Computed values

Within r2SCAN + spin-orbit coupling + Boltzmann transport with a constant relaxation time, CaGaGe (P63/mmc) (r2SCAN structure) (remark: the same calculation in r2SCAN missed its lab check on Hall coefficients for a constant mean free path; the mean Hall coefficient's sign depends on the scattering that is assumed; so anisotropic that a polycrystal's value can lie far from the mean) is found to have an ordinary low-field Hall coefficient R_H for B ∥ a at 295 K (negative for electrons) of 0.721 ×10⁻¹⁰ m³/C, a low-field ordinary Hall coefficient R_H at 295 K for B ∥ c of 19.6 ×10⁻¹⁰ m³/C and an ordinary Hall coefficient R_0 in the weak-field limit at 295 K, averaged over directions (negative for electron-like carriers) of 7.00 ×10⁻¹⁰ m³/C.
MeNH2 adsorbed on Si0.5Ge0.5(100)-(2×1), with one H on each dimer atom (coverage 0.82 per nm², intact) was studied in rev-vdW-DF2//r2SCAN+rVV10 (remark: not checked against measurements; one random arrangement of the alloy), where its E_ad (negative values indicate attraction to the surface) equals -0.28 eV.
Within r2SCAN+rVV10, the reaction GeH4(g) + H* → GeH3* + H2(g) (exchange with a surface group; the molecule's Ge atom gives one of its own H atoms to the leaving group, and takes the surface's) at a surface Ge atom on Ge(001)-(2×1):H (2.56 nm² cell) (remark: not checked against measurements; a lower path may exist) is found to have a surface reaction barrier from the adsorbed reactant, E_act of 2.08 eV, an E_TS relative to separated reactants of 1.87 eV, a reverse barrier from the adsorbed products of 2.35 eV and an E_a,overall incl. desorption (largest energy increase from any state to a later one) of 2.08 eV.
Within r2SCAN+rVV10//rev-vdW-DF2, the reaction MoCp2* → Mo(cyclo[CCHCHCHCH])(Cp)* + H* on Si-terminated tetragonal MoSi2(112) (remark: this method puts whole depositions too far uphill) is found to have a reaction energy at infinite separation of the adsorbed species of -1.04 eV.
Within PBEsol ΔSCF on HSE06 geometries, an O atom (bonded to 3 Al at 1.74 to 1.93 Å; 3.1 Å from the defect's centre; 1.2 Å into the amorphous Al2O3 from the interface at the N face (000-1) of Al0.25Ga0.75N) at an O vacancy with added 2 F (charge 0; 1.2 Å into the amorphous Al2O3 from the interface at the N face (000-1) of Al0.25Ga0.75N) in a stack of Al2O3/Al0.25Ga0.75N(0001) interface (remark: atoms' shifts narrowly missed their lab check; one small model of the interface; the glass has partly ordered) is found to have an O 1s chemical shift from the average binding energy in the bulk-like region of the amorphous Al2O3 in the absence of the defect of 0.18 eV, an initial-state contribution to the O 1s core-level shift relative to the mean line position inside defect-free amorphous Al2O3 of 0.28 eV and an O 1s CLS, screening part (ref. mean line inside defect-free a-Al2O3) of -0.10 eV.
the reaction Mo((CH3)3CN)2(N(CH3)2)2* → Mo((CH3)3CN)2(N(CH3)2)* + N(CH3)2* on Mo(110) precovered with 4.6 H per nm² (1.75 nm² cell) was studied in harmonic transition-state theory on optB88-vdW//rev-vdW-DF2 (remark: the same calculation in rev-vdW-DF2 missed its lab check on clean surfaces' barriers; may be too fast, as any rise to the separated fragments isn't counted), where its lg(k_fwd/s⁻¹) at 200 °C equals 6.3, its lg(k_fwd/s⁻¹) at 300 °C equals 7.5, its lg(k_fwd/s⁻¹) at 400 °C equals 8.4 and its log10(s_r) at 300 °C, with s_r the reactive sticking coefficient without blocking by the layer equals 0.0.
Within ωB97M-V/SMD//B3LYP-D4 with no outer waters, the neutral complex [Mg(C4H4O6)(H2O)5] in water (octahedral, singlet, ligand bound by 1 carboxyl O, protonated at alcohol O ×2; ligand, in any protonation state: L-tartrate) is found to have a highest occupied orbital eigenvalue ε_H of -9.786 eV, an ε_LUMO (orbital may be diffuse) of 0.511 eV, a gas-to-solution transfer energy (continuum solvent model) of -262.8 kJ mol⁻¹ and a dipole moment μ of 24.01 D.
a metal-ferroelectric-metal stack of (001)-oriented Pca2_1 HfO2 and Si-terminated NiSi2(001) at zero bias (8 cation planes thick, fluorite-type NiSi2 strained to fit the film, abrupt single-domain model, polarization counted from cubic fluorite) was studied in self-consistent HSE06 on r2SCAN+rVV10 geometries (remark: the same calculation in HSE06 missed its lab check; the electrode is strained by up to 6.7%; an electrode reconstructed; a hybrid is unreliable in the metal), where its n-type SBH (polarization away from the interface) equals 2.26 eV, its Schottky barrier for electrons Φ_Bn (P toward the contact) equals 1.87 eV, its hole Schottky barrier height with polarization pointing away from the interface equals 3.84 eV and its p-type SBH (polarization into the interface) equals 4.24 eV.
Within HSE06, Te_{O} in m-zirconium oxide (in its lowest form at each charge) (remark: not checked against measurements) is found to have a lowest principal value of the force dipole tensor at defect charge q = +2, Fermi level at the top of the valence band (positive when it dilates the crystal) of 20.6 eV, an intermediate principal value of the elastic dipole tensor (positive = expansive) for charge state +2, Fermi level at the VBM of 22.1 eV and an elastic dipole tensor, max. principal value (q = +2, E_F at VBM, > 0 for expansion) of 28.0 eV.
the gas-phase reaction AlEtCl2 → AlHCl2 + C2H4 was studied in ωB97M-V//PBE0-D3(BJ) (remark: this method missed its lab check), where its H_TS − H_reactants at 298 K, single step equals 154.5 kJ mol⁻¹, its one-step activation free energy at 298 K and 1 bar equals 160 kJ mol⁻¹, its one-step activation free energy at 500 K and 1 bar equals 163 kJ mol⁻¹ and its one-step activation free energy at 700 K and 1 bar equals 166 kJ mol⁻¹.
C_{O} in rock-salt magnesium monoxide was studied in HSE06, where its zero-phonon line for hole capture in charge state -1 equals 3.73 eV, its relaxation energy E_rel (hole capture, initial charge -1) equals 1.18 eV, its mean phonon energy E_ph for capture of a hole by the -1 charge state equals 71 meV, its lower limit of the Huang-Rhys parameter for hole capture at q = -1 equals 16.6, its classical hole capture barrier (q = -1) equals 1.37 eV and its vertical emission energy for radiative hole capture by the -1 state equals 2.55 eV.
Within r2SCAN on HSE06 geometries, H_{i}–Ge_{Si} in elemental silicon-I (charge 0, spin 1/2, about C3v symmetry, nucleus: Si with 4 Si at 2.35 to 2.36 Å, 5.75 Å from the atom with the most spin, mean of 3 alike) (remark: this charge is never the stable one; probably depends on the cell's size) is found to have a Voronoi spin population of the atom of 0.003 electrons.
polar orthorhombic (Pca21) Hf0.5Zr0.5O2 with uncompensated vacancies on 1.56% of the O sites ((001) film at -2% biaxial strain, one quasi-random Hf16Zr16O63 cell, uniform polarization reversal with the polar and spacer layers swapping roles) was studied in PBEsol (remark: not checked against measurements), where its ferroelectric switching barrier equals 58.7 meV per formula unit, its energy of the switched state relative to the initial state, with the dopant sites unchanged equals 6.0 meV per formula unit and its c-axis spontaneous polarization, half the polarization change on switching equals 60.9 μC/cm².
Within PBEsol + Boltzmann transport with a constant mean free path, Pt2Te3 (platinum telluride) (R-3m, #166) (r2SCAN structure) (remark: the same calculation in r2SCAN missed its lab check; without dispersion, so weakly bound layers or chains may lie too far apart; so anisotropic that a polycrystal's value can lie far from the mean) is found to have an ordinary low-field Hall coefficient R_H for B ∥ a at 295 K (negative for electrons) of 2.92 ×10⁻¹⁰ m³/C, a low-field ordinary Hall coefficient R_H at 295 K for B ∥ c of 7.31 ×10⁻¹⁰ m³/C and an ordinary Hall coefficient R_0 in the weak-field limit at 295 K, averaged over directions (negative for electron-like carriers) of 4.38 ×10⁻¹⁰ m³/C.
Within rev-vdW-DF2 with spin-orbit coupling, a stack of α-In2Se3-type In2S3 (fourfold side up), α-In2Se3-type In2S3 (fourfold side down) and α-In2Se3-type In2S3 (fourfold side down) (bottom to top) in AcBbA BaAcB AbBcA stacking (sites lettered from the bottom, anions in capitals) (remark: not checked against measurements; rough, as the gap is nearly or fully closed) is found to have an average electrostatic potential at the atoms of layer 2 relative to those of layer 1 (layers numbered from the bottom) of 125.9 mV and an average electrostatic potential at the atoms of layer 3 relative to those of layer 2 (layers numbered from the bottom) of -1148.2 mV.
tetragonal P42/nmc Hf0.5Zr0.5O2 with Bi substituting 12.5% of the cation sites and charge-compensating vacancies on 3.12% of the O sites (stress-free, one quasi-random Hf14Zr14Bi4O62 cell) was studied in r2SCAN+rVV10 (remark: not checked against measurements; the tetragonal cell is distorted, and is tetragonal only on average), where its isotropic aggregate bulk modulus, (K_V + K_R)/2 equals 186 GPa and its shear modulus G (VRH) equals 55 GPa.
Within LAK + Landauer transport, the body-centred cubic Mo(110) contact with a 15-atomic-layer rocksalt-structure TaN(111) interlayer, Ta-terminated (listed from the bottom up, matched at 6:5:6 surface cells, strained by up to 0.9%, each crystal's close-packed rows turned from the last one's by 19° then 19°) (remark: the same calculation in r2SCAN missed its lab check on sharp joins of pure metals; an idealized interface; a layer is distorted or partly rebuilt) is found to have an area-specific resistance of 3.14 fΩ m², a mean probability of electron backscattering at the interface of 77.7 % and an areal Landauer conductance of 0.2476 ×10¹⁵ S/m².
Within rev-vdW-DF2, the reaction Ni(tmeda)Cl2* + H* → Ni(tmeda)Cl* + HCl* on Ni(111) (tmeda: tetramethylethylenediamine) (remark: this method puts whole depositions too far uphill) is found to have a reaction energy at infinite separation of the adsorbed species of 0.57 eV.
A Zn atom (bonded to 4 O; 3.73 Å from the defect) at an O vacancy (charge 0; the missing O was bonded to 4 Zn; nearest metals Zn at 1.5 Å, Zn at 1.6 Å, Zn at 2.3 Å, Zn at 2.4 Å and Zn at 3.6 Å) in amorphous Ga-Zn-O with Ga:Zn = 1:5 was studied in r2SCAN (remark: not checked against measurements; a learned potential made the glass; with the core hole its sign may differ), where its initial-state ΔBE(Zn 1s) vs. the Zn mean in the defect-free film equals -0.10 eV and its initial-state Zn 1s core-level shift (CLS) from the same atom's binding energy in the pristine structure equals -0.06 eV.
Within PBEsol, antipolar orthorhombic Pbca ZrO2 with a silicon cation fraction of 6.25% (clamped to the polar phase's (001) plane at -3% biaxial strain, in its own lowest orientation, one quasi-random Zr30Si2O64 cell) (remark: not checked against measurements) is found to have a shortest lattice parameter of the pseudocubic cell of 4.887 Å, a length of the middle pseudocubic axis of 5.131 Å and a maximum pseudocubic lattice parameter of 5.236 Å.
Within LDA, antipolar orthorhombic (Pbca) HfO2 with Y on 6.25% of cation sites, compensating vacancies on 1.56% and uncompensated vacancies on 3.12% of O sites (stress-free, one quasi-random Hf30Y2O61 cell) (remark: not checked against measurements) is found to have a shortest lattice parameter of the pseudocubic cell of 4.979 Å, a length of the middle pseudocubic axis of 4.997 Å and a maximum pseudocubic lattice parameter of 5.191 Å.
Within r2SCAN+rVV10, a surface O atom (bonded to H and Si, and to Mg of the adsorbate; donating an H bond to Cl; level with the adsorbate-free surface's top heavy atom; one of 2 alike) beside the adsorbed product of the step Mg-O-H* + HfCl4 → Mg-O-HfCl3* + HCl (earlier: MgCp2 binds at O-H and loses Cp as CpH, then H2O replaces the grafted group's Cp with OH, releasing CpH) on low-cristobalite SiO2 (101) facet terminated by single silanols at 4.9/nm² (coverage 0.61 per nm²) (remark: the product may have lower forms) is found to have a length of the O–H bond of 0.97 Å, a length of the O–Si bond of 1.65 Å, an O(surface)-Mg(adsorbate) bond distance of 2.20 Å and a H-to-acceptor separation in the H bond donated to chlorine of 2.45 Å.
Within HSE06, V_{Si} in zircon-type hafnium(IV) silicate (charge -1, spin 1/2, about C1 symmetry, nucleus: Si with 4 O at 1.63 Å, 2.91 Å from the atom with the most spin) (remark: the isotropic part lacks core polarization) is found to have a weakest principal silicon-29 hyperfine coupling of 0.31 MHz, a median-magnitude eigenvalue of A(²⁹Si) of 0.34 MHz and a ²⁹Si principal hyperfine coupling constant of largest magnitude of -1.18 MHz.
SnO2 (P42/mnm) doped on the O site at an atomic ratio Cl/(Cl+O) of 3.12% (1.7×10²¹ cm⁻³) (periodic array of neutral dopants, at the undoped r2SCAN lattice, site symmetry mm2, no spin-orbit coupling) was studied in r2SCAN (remark: not checked against measurements; another form is close in energy, and other methods may prefer it), where its penetration of the Fermi level into the conduction band equals 1.547 eV.
Within HSE06 ΔSCF on r2SCAN geometries, a Ga atom (neighbours O at 1.82, 1.83, 1.84 and 1.92 Å; nearest metal In at 2.77 Å) in amorphous In-Ga-O with In:Ga = 1:1 (defect-free, quenched sample 3) (remark: not checked against measurements; a learned potential made the glass) is found to have a ΔBE(Ga 2p) relative to the Ga mean in the defect-free film of 0.11 eV.
the gas-phase silylation TiCpCl3 + SiH4 → Ti(SiH3)Cl3 + CpH was studied in r2SCAN-D4//ωB97X-D3(BJ) (remark: not checked against measurements), where its activation enthalpy ΔH‡ at 298 K for the singlet pathway from isolated reactants equals 244.2 kJ mol⁻¹.
Within LAK on r2SCAN geometries, an O atom (bonded to 3 In and 1 Zn; 2.90 Å from the defect) at an O vacancy (charge 0; the missing O was bonded to 3 In and 1 Zn; nearest metals In at 2.0 Å, In at 2.4 Å, Zn at 2.6 Å, In at 2.8 Å and Zn at 3.4 Å) in amorphous In-Zn-O with In:Zn = 1:1 (remark: such values missed their lab check; a learned potential made the glass) is found to have a ¹⁷O QCC (C_Q) of -1.43 MHz.
Within a mean-field microkinetic model on r2SCAN+rVV10//rev-vdW-DF2 (worse than guessing on published processes), thermal ALD of RhAl on Al/Rh-terminated RhAl(110) from RhCp(CO)2, then Al(CH3CH(CH2)CH3)3 (doses: 10 Pa for 2 s then 100 Pa for 10 s, with 5 s purges) (remark: this model missed its lab check; the model has no sink for the precursor's carbon, so any that stays limits growth; no growth of RhAl, with solid C favoured; that may be false, as this functional puts deposition too far uphill; the co-reactant alone keeps depositing its own metal) is found to have a net Al growth per cycle at 300 °C of 0.00 atoms/nm², a net Rh growth per cycle at 300 °C of 0.00 atoms/nm², a net Al growth per cycle at 400 °C of 0.00 atoms/nm² and a net Rh growth per cycle at 400 °C of 0.00 atoms/nm².
Within scalar-relativistic Hartree-Fock, an isolated pair of neutral Al and W atoms (lowest electronic state found, relative to the separate atoms) (remark: not checked against measurements) is found to have an interaction energy ΔE_int at 0.6 Å of 759.0 eV, an interaction energy ΔE_int at 0.7 Å of 447.3 eV and an interaction energy ΔE_int at 0.8 Å of 281.9 eV.
Within rev-vdW-DF2, a single Zn adatom on bare TiN(100) (remark: the same calculation in r2SCAN+rVV10 missed its lab check on metal adatoms; the program warned about an electronic state) is found to have an adatom adsorption energy, E_ads = E(slab+atom) − E(slab) − E(atom) of -0.306 eV.
a van der Waals stack of 3 MoS2 monolayers in an AbA–CaC–AbA arrangement (sites lettered from the bottom, anions in capitals) was studied in rev-vdW-DF2 (remark: not checked against measurements), where its vacuum-aligned VBM (upper-side vacuum) equals -5.625 eV and its conduction-band minimum (CBM) measured from the upper-surface vacuum level equals -4.551 eV.
the breaking of the germanium–germanium bond in GeH(GeH3)(SiH3)-GeH3 (a molecular model of SiGe) by reaction with liquid water (3 further explicit waters, in pure water, direct path with no adduct) was studied in ωB97M-V/SMD//B3LYP-D4 (remark: this method missed its lab check), where its G(reactant complex) − G(separated reactants) at 25 °C equals 19.1 kJ mol⁻¹, its Gibbs energy of the first transition state relative to the separated reactants (2 Ge-O bonds form and Ge-Ge breaks, 25 °C) equals 174.7 kJ/mol, its Gibbs free energy change from the separated reactants to the bond-cleaved intermediate bearing a new group on the central atom at 25 °C equals 166.6 kJ mol⁻¹ and its Gibbs free energy of the product complex relative to the separated reactants at 25 °C equals 44.2 kJ mol⁻¹.